Al1 C1 Ti2 (P6₃/mmc), Gaᵢ
functional: PBEsol on r2SCAN geometries
remark: not checked against measurements
solution energy (against bulk Ga): 0.25 eV

unpassivated Ni(111) surface, reaction NH3 → NH2* + H* (dissociative adsorption), periodic surface cell, 0.83 nm²
functional: RPBE//r2SCAN+rVV10
remark: r2SCAN+rVV10 missed its lab check on barriers
activation barrier (from the adsorbed state): 1.47 eV
transition-state energy (relative to the separated reactants): 1.02 eV
reverse barrier: 1.17 eV

vanadium mononitride (P6̄m2), vacancy-mediated Ga diffusion, on the V sublattice, in a pair with one V vacancy
functional: r2SCAN
remark: not checked against measurements; a structure wasn't relaxed in its final electronic state; activation energies built on it missed their lab check
migration barrier (within the (001) plane): 2.55 eV
upper bound on the migration barrier (in all three dimensions): 3.04 eV
top of the highest hop in which the guest moves (above the lowest guest-vacancy pair): 0.92 eV

hafnium monocarbide (Fm3̄m), migration of the Cd interstitial
functional: optB86b-vdW on r2SCAN geometries
remark: not checked against measurements
migration barrier (in all three dimensions): 2.96 eV
solution energy at the highest saddle (against bulk Cd): 12.10 eV
energy of the true interstitial above the lowest form, where it takes a host atom's site: 1.70 eV
migration barrier as a true interstitial, never resting on a host atom's site: 1.26 eV

surface-fluorinated α-Al₂O₃(0001), 15.3 F nm⁻², ligand transfer F* + Al(CH3)3 → CH3* + AlF(CH3)2, which hands CH3 to a top Al atom (originally bonded to 3 O and 3 F; already with 1 CH3 in place of as many F), 1.37 nm^2 surface supercell
functional: HSE06-D3(BJ)//r2SCAN+rVV10
remark: r2SCAN+rVV10 missed its lab check on barriers; a surface atom is also pulled from its site; other bonds change too; the product has a lower form
overall barrier (largest rise from any state to a later one, desorption included): 3.26 eV

Ga/Y co-doped zinc-blende AlN (4.17% Ga and 4.17% Y, as fractions of cation sites), zero stress, one Al₄₄Ga₂Y₂N₄₈ special quasirandom structure (SQS)
functional: HSE06 on r2SCAN+rVV10 geometries
remark: not checked against measurements
energy relative to the wurtzite phase: 55.9 meV per formula unit

β-Si3N4(0001) with 6.0 NH2 and 6.0 NH per nm², etch step (*N)2(*NH)SiF + HF(g) + NH3(g) → (*N)2SiF2···*NH2 + NH3(g) (HF adding across the Si-N back bond (to *NH), with NH3 as the proton's relay), 1.50 nm² cell
functional: RPBE//r2SCAN+rVV10
remark: not checked against measurements
co-adsorption energy of both molecules before reaction (negative if bound): -0.53 eV
reaction energy (from the separated reactants to the separated products): 0.68 eV
reaction energy (from the separated reactants to the adsorbed products, before desorption): 0.56 eV
desorption energy of the gaseous product: 0.12 eV

GaSb (110) surface, otherwise clean, reaction C2H5* + H* → C2H6(g) (recombinative desorption) at two bonded surface atoms (Ga-C2H5 and Sb-H), periodic surface cell, 1.58 nm²
functional: RPBE//r2SCAN+rVV10
remark: not checked against measurements
reaction energy (to the separated products): -0.92 eV
reaction energy (to the adsorbed products, before desorption): -0.75 eV
desorption energy of the gaseous product: -0.17 eV

Rh(111) with 1.0 F/nm² on the terrace, etch step *RhF3 + *F → RhF4(g) (the Rh is an adatom, and takes F from the terrace), 0.99 nm^2 surface supercell
functional: rev-vdW-DF2//r2SCAN+rVV10
remark: not checked against measurements; its electronic state is in doubt; r2SCAN+rVV10's magnetism here may be an artefact; the initial surface has a lower form; the open-shell product is less sure
reaction energy (to the separated products): 3.62 eV

interstitial H in amorphous In2O3 (in cells of 150 atoms), averaged over sites
functional: HSE06
remark: a learned potential made the glass; probably too shallow; leaves out levels buried in the valence band, so may be too shallow
filled Kohn-Sham level of H relative to the conduction band minimum (charge -1): -1.42 eV

clean Y₂O₃(111) surface of the bixbyite phase, ligand transfer O* + MoF6 → O-MoF5* + F*, which hands F to a top Y atom (originally bonded to 5 O), 1.94 nm^2 surface supercell
functional: r2SCAN+rVV10
Bader charge of the reacting Y atom at the transition state: 2.23 e
Bader charge of the reacting O atom at the transition state: -0.94 e
Bader charge of the reacting Mo atom at the transition state: 3.06 e
Bader charge of the reacting F atom at the transition state: -0.83 e

bulk CaF₂ crystal (Fm-3m), etch reaction CaF2(s) + HNMe2(g) → CaF(NMe2)(g) + HF(g)
functional: ωB97M-V//r2SCAN+rVV10
remark: only r2SCAN+rVV10 has a lab check's verdict
overall reaction energy per atom removed: 6.28 eV